GeH4 adsorbed on fluorinated wurtzite ZnO(10-10), with 11.9 F per nm², coverage 0.75 per nm², intact
functional: rev-vdW-DF2//r2SCAN+rVV10
remark: not checked against measurements; the surface is metastable, as it has a lower form
adsorption energy (negative if bound): -0.24 eV

the gas-phase dissociative ionization e⁻ + AsBr2 → AsBr⁺ + Br + 2 e⁻
functional: r2SCAN-D4//ωB97X-D3(BJ)
remark: not checked against measurements
0 K thermochemical limit for the reaction: 11.53 eV

the aqueous cleavage of the Si-O bond of Si(OSi(OH)3)2F-OSi(OH)3 (a cluster model of SiO2) by acid hydrolysis with H3O⁺, 3 further explicit waters, etchant at 1 mol/L, associative path
functional: LC-ωPBE-D3(BJ)/SMD//B3LYP-D4
remark: this method missed its lab check; the change with temperature is unreliable; probably too high, as the hydronium must stay beside the bond
log10 of the pseudo-first-order Eyring rate constant per bond in s⁻¹ at 80 °C and 1 mol/L etchant: -2.6
log10 of the pseudo-first-order Eyring rate constant per bond in s⁻¹ at 160 °C and 1 mol/L etchant: -1.7

one Sb atom on suspended graphene with a hexa-vacancy comprising one hexagonal ring
functional: rev-vdW-DF2 on r2SCAN+rVV10 geometries
remark: the same calculation in r2SCAN+rVV10 missed its lab check; the saddle is unconfirmed
ΔE_TS for atom permeation, referenced to the gas-phase atom: -6.07 eV
energy of the penetration transition state referenced to the adatom on the pristine sheet: -5.89 eV

reaction AlH3Cl* + Cu* → AlH2Cl* + CuH* on Cu(111)
functional: harmonic transition-state theory on optB88-vdW//rev-vdW-DF2
remark: the same calculation in rev-vdW-DF2 missed its lab check on barriers; the saddle is only one stage's, and another may be higher; DFT didn't follow the whole path
common logarithm of the rate constant of the forward reaction in s⁻¹ per site, at 200 °C and unit coverages: 10.9
common logarithm of the rate constant of the forward reaction in s⁻¹ per site, at 300 °C and unit coverages: 11.3
common logarithm of the rate constant of the forward reaction in s⁻¹ per site, at 400 °C and unit coverages: 11.7
base-10 logarithm of the per-site reverse rate constant in s⁻¹ at 300 °C and unit coverages: 12.7

amorphous In-Ga-Zn-O (In:Ga:Zn = 4:2:3), O atom (bonded to 3 In; 3.95 Å from the defect) at an O vacancy holding two H (charge +2; as one H on metal and a hydroxyl; the missing O was bonded to 4 In; nearest metals In at 2.1 Å, In at 2.3 Å, In at 2.6 Å, In at 2.6 Å and In at 3.3 Å)
functional: LAK on r2SCAN geometries
remark: such values missed their lab check; a learned potential made the glass
nuclear quadrupole coupling constant C_Q of ¹⁷O: 2.47 MHz

gas-phase dissociation CuH(dmap) → CuH + dmap, dmap: 1-dimethylamino-2-propoxo
functional: PBE0-D3(BJ)//ωB97X-D3(BJ)
remark: not checked against measurements
energy required to break the bond at T = 0 K: 2.60 eV

Pd_W defect in a free-standing 2H-WS2 monolayer
functional: r2SCAN+rVV10 with spin–orbit coupling
remark: an unsure charge correction; such values missed their lab check
trap level E_t − E_v (1-/2-): 2.29 eV
trap depth E_c − E_t (1-/2-): -0.57 eV
vacuum-aligned ε(-1/-2): -3.44 eV

B27 TiSi
functional: rev-vdW-DF2
d_min(Si-Si): 2.406 angstrom
minimum Si-Ti distance: 2.553 angstrom
d_min(Ti-Ti): 3.195 angstrom

reaction Ir(Me-amd)* + H* → Ir* + HMe-amd* on Si-terminated IrSi(011) (axes b < a < c), HMe-amd: N,N'-dimethylacetamidine, Me-amd: N,N'-dimethylacetamidinate
functional: optB88-vdW//rev-vdW-DF2
remark: the same calculation in rev-vdW-DF2 missed its lab check; the saddle is only one stage's, and another may be higher; a lower minimum lies just before the saddle; DFT didn't follow the whole path
E_a relative to separately adsorbed reactants: 1.00 eV

Si-N bond breaking by OH⁻(aq) in SiCN modeled as a Si(OH)3-N(CH3)2 cluster, extra explicit waters: 3, etchant: 1 M, mechanism: associative
functional: LC-ωPBE-D3(BJ)/SMD//B3LYP-D4
remark: this method missed its lab check; ωB97M-V's Si-N barriers are far below those from measured etch rates
effective activation Gibbs energy at 25 °C (maximum rise above the lowest preceding minimum, reactants included): 50.5 kJ/mol
log10 of the pseudo-first-order Eyring rate constant per bond in s⁻¹ at 25 °C and 1 mol/L etchant: 3.9

SiHCl2 + NH3 abstraction channel of the gas-phase SiH2Cl2 + NH2 reaction
functional: r2SCAN-D4//ωB97X-D3(BJ)
remark: the same calculation in ωB97M-V missed its lab check on activation energies
Δ‡H at 298 K (doublet PES, referenced to separated reactants): -3.2 kJ/mol

H-terminated Si(110) (one H per top-layer Si atom), reaction B2H6 → B2H5* + H* (opening one of the surface's Si-Si bonds), 1.25 nm² of surface per supercell
functional: optB88-vdW//r2SCAN+rVV10
remark: r2SCAN+rVV10 missed its lab check on barriers
transition-state energy relative to the adsorbed state: 2.76 eV
saddle-point energy relative to the isolated reactants: 2.49 eV

a 3-atom Ti cluster on Mo(110), lowest form found, unreacted with the surface
functional: r2SCAN+rVV10
remark: this method missed its lab check
E_b/n relative to isolated adatoms (positive = attractive): 0.18 eV
E_(N−1) + E_1 − E_N (adsorbed clusters and isolated adatom): 0.42 eV
formation energy per metal atom (reference: bulk metal): -0.15 eV
per-atom atomisation energy of the adsorbed cluster into gas-phase atoms, leaving the clean slab: 5.03 eV

a free-standing (100) film of 4 cation layers cut from polar orthorhombic (Pca21) ZrO2, polar axis c, with 2 × (O replaced by 2 F) on each face per 26 Å² cell
functional: r2SCAN+rVV10
remark: not checked against measurements
cation-plane spacing d(1–2), numbered from the outermost plane, mean of top and bottom: 2.661 angstrom
cation-plane spacing d(2–3), numbered from the outermost plane, mean of top and bottom: 2.634 angstrom

amorphous In-Ga-Zn oxide (In:Ga:Zn = 1:1:4), O atom (neighbours Ga at 1.90 Å (which has 4 O), Zn at 1.94 Å (4 O), Zn at 1.98 Å (3 O), Zn at 2.06 Å (4 O); 3.45 Å from the defect) at an O vacancy (charge 0; the missing O was bonded to 4 Zn; nearest metals Zn at 1.5 Å, Zn at 1.8 Å, Zn at 1.9 Å, Zn at 2.8 Å and Zn at 3.3 Å)
functional: r2SCAN with a full core hole
remark: such values missed their lab check; a learned potential made the glass
O K-edge onset energy relative to that of the same atom in the defect-free cell: 0.30 eV
O K-edge XAS centroid shift vs. the same atom in the defect-free structure: 0.05 eV

CH2CCCHCHC/NiSi(111) with mixed Ni/Si termination
functional: rev-vdW-DF2
smallest bond length between C of the adsorbate and Si of the surface: 1.89 angstrom
smallest bond length between C of the adsorbate and Ni of the surface: 2.16 angstrom
longest intra-adsorbate C-C bond length: 1.47 angstrom

amorphous In-Ga-Zn-O (In:Ga:Zn = 1:4:1), Zn atom (bonded to 5 O at 1.99 to 2.17 Å), quenched, defect-free, sample ID 1
functional: HSE06 on r2SCAN geometries
remark: such values missed their lab check; a learned potential made the glass
⁶⁷Zn C_Q: 8.8 MHz

phenol adsorbed on hydroxylated anatase TiO2(001), with 4.7 terminal OH per nm², coverage 0.78 per nm², intact
functional: r2SCAN+rVV10
remark: not checked against measurements; the real surface's reconstruction is left out
adsorption energy (negative if bound): -0.96 eV

α-quartz SiO2(10-10) with 7.6 vicinal silanols per nm², etch step (*O)3Si(OH) + HF(g) → (*O)3SiF + H2O(g) (HF replacing OH), simulation box with 1.31 nm² in-plane area
functional: r2SCAN+rVV10
bond length d_Si–F in the product for the bond formed in the reaction: 1.58 angstrom

4H-SiC, complex of a hydrogen interstitial defect and a vanadium atom occupying a silicon lattice site, polytype 4H, total charge Q = 0, local symmetry Cs
functional: PBEsol at r2SCAN's lattice
d(H–C) at the defect: 1.141 angstrom

amorphous In-Ga-O with In:Ga = 1:1, In atom (bonded to 6 O; to 5 O without the defect; 2.61 Å from the defect) at an O vacancy (charge +2; the missing O was bonded to 2 In and 1 Ga; nearest metals In at 2.1 Å, Ga at 2.5 Å, In at 2.6 Å, In at 3.2 Å and In at 3.3 Å)
functional: r²SCAN
remark: not checked against measurements; a learned potential made the glass; includes a lasting rearrangement of the glass; without the cell's charged background, about 0.2 eV higher per unit of positive charge; with the core hole its sign may differ
initial-state In 1s core-level shift (CLS) from the mean In binding energy in the defect-free film: 0.06 eV
initial-state In 1s core-level binding energy shift relative to the same atom in the defect-free structure: 0.02 eV

structurally distorted (100)-oriented cubic TaN with a bare surface, Hf atom (bonded to 4 Cl, and to N of the surface) of intact adsorbed HfCl4, areal coverage of 0.65 per square nanometer
functional: PBEsol ΔSCF on r2SCAN+rVV10 geometries
remark: not checked against measurements; the thin slab distorts; the surface is metastable, as it has a lower form; the slab is probably too thin, so it may be 0.4 eV off; less sure for a transition metal in a compound
Hf 4f7/2 binding energy shift relative to Hf bonded to 4 Cl in gas-phase HfCl4, with the work function of the adsorbate-free surface added: -4.94 eV

the gas-phase dissociative ionization e⁻ + GaHMe2 → GaMe2 + H⁺ + 2 e⁻
functional: B2GP-PLYP-D3(BJ)//ωB97X-D3(BJ)
remark: not checked against measurements
0 K thermochemical limit for the reaction: 16.93 eV